First-principles data

## CrAsSe in P213, neutral H interstitial, 24-atom cell
r²SCAN results
remark: doubtful: the result may have an error that comes from the set-up or the analysis
highest spin magnetic moment among all atomic sites: 3.073 μ_B

## ScAl2 in P63/mmc
r²SCAN+rVV10 results
D(E) averaged from about 0.4 eV below to about 0.4 eV above EF: 0.549 states/eV per atom

## orthorhombic Ni2Si(010) surface in Pmmn, 7.5 Å thick film
r²SCAN results
vacuum work function: 5.01 eV
lab value: Ni2Si (Pnma): work function = 4.94 eV

## hexagonal TaW3N4(11-20) surface in P-6m2, 4.3 Å thick film
r²SCAN results
mean distance to the closest neighbouring atom: 2.099 angstrom
distance between the top and bottom atomic planes of the slab: 2.721 angstrom
minimum interatomic distance: 2.076 angstrom

## Ta3MoSi2 in Fmm2, neutral Ta vacancy (next to 3 Mo, 4 Si and 8 Ta), 36-atom cell, from the pure elements
GGA-PBEsol results
energy of formation: 3.38 eV

## cubic FeRh2In(110) surface in Fm-3m, 6.5 Å thick film
r²SCAN+rVV10 results
remark: doubtful: it includes the strain energy of another functional's geometry
E_surf: 1.96 J/m2

## Cs3RbMg4P4 in I4mm
GGA-PBEsol results
formation energy per atom: -0.65 eV atom⁻¹

## orthorhombic CdSnO2 in Pmm2, Cd(Sn)[0] defect (site 1 of 2), relative to the pure elements, supercell of 24 atoms
r²SCAN+rVV10 results
remark: doubtful: it includes the strain energy of another functional's geometry
energy of formation: 1.43 eV

## monoclinic Zn5CdBe2S4Te4 in Cm
GGA-PBEsol results
conduction-band effective mass: 0.16 m₀

## tetragonal PtS in P4_2/m, Hf(Pt) defect (site 1 of 3), on 1 of 16 sublattice sites
HSE results
remark: doubtful: it includes the strain energy of another functional's geometry
substitution energy: -0.81 eV

## orthorhombic Ba5P4(001) surface in Cmce, 4.2 Å thick film
HSE12s results
IP: 1.97 eV

## tetragonal UNI in P4/nmm, two-dimensional crystal, 1 layer thick
rVV10 results
cleavage energy Ecl: 0.37 J/m2

## orthorhombic ordered Si0.5Ge0.25Sn0.25 in I2_12_12_1, Ge(Si)[0] defect (next to 2 Ge and 2 Si), relative to the pure elements, supercell of 32 atoms
MS2 results
remark: doubtful: it includes the strain energy of another functional's geometry
energy of formation: -0.06 eV

## anti-CdI2-type Ti2O in P-3m1, Au(Ti) defect, dopant: Au, 25%
PBEsol+DMFT results
long-time d-shell moment in the paramagnet (maximum over sites): 0.288 μ_B
highest instantaneous on-site magnetic moment of the d electrons: 1.660 μ_B

## HfH2Se2 in C2/m
HSE results
volume: 25.3 A^3/atom

## tetragonal ZrGaAl2 in I4/mmm, V(Al)[0] defect, supercell size: 36 atoms
r²SCAN results
mean radial shift ⟨Δr⟩ of the defect's first neighbours (negative if inward): -0.033 angstrom
maximum displacement of a host atom from its unrelaxed position: 0.138 angstrom

## trigonal Mg3Nb6O11 in P-3m1, Li(Mg) defect (4-fold site), on 1 of 9 sublattice sites
MACE-MPA-0 (machine-learned potential) results
substitution energy: 0.55 eV

## triclinic MnBiNbO5 in P1, Cd(Bi) defect, on 1 of 4 sublattice sites
BEEF-vdW results
remark: doubtful: it includes the strain energy of another functional's geometry
substitution energy: 0.58 eV

## tetragonal BaIn2Ga2(100) surface in I4/mmm, 9.5 Å thick film
r²SCAN+D3(BJ) results
remark: doubtful: it includes the strain energy of another functional's geometry
E_surf: 0.80 J/m2

## In4N3P in P3m1, neutral N vacancy (site 3 of 3), 32-atom cell, from the pure elements
SG4 results
remark: doubtful: it includes the strain energy of another functional's geometry
energy of formation: 1.35 eV

## tetragonal TiV5Mn4(110) surface in P4/mmm, 8.1 Å thick film
HSEsol results
D(E) averaged from about 0.2 eV below to about 0.2 eV above EF: 0.580 states/eV per atom

## Mn2Rh3Ge, (010) film, about 13 Å thick (on the ordered crystal's own axes), with Cr for the outermost Mn
r²SCAN results
vacuum work function: 4.62 eV

## tetragonal Y2FeZnC in P4/mmm, Ni(Fe) defect, on 1 of 6 sublattice sites
GGA-PBEsol results
substitution energy: -0.08 eV

## cubic Cu6BiAsS8 in F-43m
PET-MAD-S 1.6 (machine-learned potential) results
volume: 19.3 A^3/atom